According to DFT-HSE06, Al on Ga's site with added H near the interface of amorphous HfO2 on amorphous InGaZnO4 (6.4 Å into the amorphous InGaZnO4 from interface 1) (remark: one site in one model; shallow levels aren't counted) has a lowest-formation-energy charge state across the whole amorphous InGaZnO₄ band gap of 1 e. According to DFT-r2SCAN, an O vacancy near the interface of amorphous SiO2 on amorphous InGaZnO4 (6.3 Å into the amorphous InGaZnO4 from interface 2) (remark: one site in one model; shallow levels aren't counted; a lower structure may be missing) has a lowest-formation-energy charge state across the whole amorphous InGaZnO₄ band gap of 2 e. At the DFT-HSE06 level, an O vacancy near the interface of amorphous Al2O3 on amorphous InGaZnO4 (5.1 Å into the amorphous Al2O3 from interface 2, at a site bonded to 3 Al) (remark: one site in one model; shallow levels aren't counted; includes a wider rearrangement of the stack; a lower structure may be missing) shows a lowest-formation-energy charge state across the whole amorphous InGaZnO₄ band gap of 2 e.